Computed values

DFT (PBE) gives Ta2NbPO10 [Pm] an average nearest-neighbor distance at the 5-coordinate P site of 1.734 Å.